Simulation summary

Calculations on hole-type charge carriers in CaBi$_{2}$O$_{4}$ (calcium bismuth oxide) (Imma, No. 74) with r²SCAN + spin-orbit coupling yield a Seebeck coefficient at 600 K (doping 1e+18 per cm³) of 708 μV/K, a Seebeck coefficient at 600 K (doping 1e+19 per cm³) of 510 μV/K, a Seebeck coefficient at 600 K (doping 1e+20 per cm³) of 313 μV/K and a Seebeck coefficient at 600 K (doping 1e+21 per cm³) of 126 μV/K. Calculations on AgAlP$_{2}$S$_{6}$ (C2, No. 5) with r²SCAN+rVV10 and r²SCAN (remark: signs depend on the cell's orientation) yield a piezoelectric strain coefficient (d14) of -0.7 pC/N, a piezoelectric strain coefficient (d16) of 1.1 pC/N, a piezoelectric strain coefficient (d21) of 0.4 pC/N, a piezoelectric strain coefficient (d22) of -0.5 pC/N, a piezoelectric strain coefficient (d23) of 0.1 pC/N and a piezoelectric strain coefficient (d25) of 0.3 pC/N. Calculations on CaGa$_{2}$Se$_{2}$S$_{2}$ (Cccm, No. 66) with r2SCAN yield a rms displacement along one axis at 298 K (Ca) of 0.143 Å, a rms displacement along one axis at 298 K (Ga) of 0.105 Å, a rms displacement along one axis at 298 K (Se) of 0.105 Å and a rms displacement along one axis at 298 K (S) of 0.111 Å. Calculations on hole-type charge carriers in Cs$_{3}$(B$_{12}$H$_{12}$)Br (R$\bar{3}$m, No. 166) with r²SCAN + spin-orbit coupling yield a highest power factor over relaxation time (300 K) of 13 ×10¹⁰ W/(m K² s), a highest power factor over relaxation time (600 K) of 17 ×10¹⁰ W/(m K² s) and a highest power factor over relaxation time (900 K) of 16 ×10¹⁰ W/(m K² s).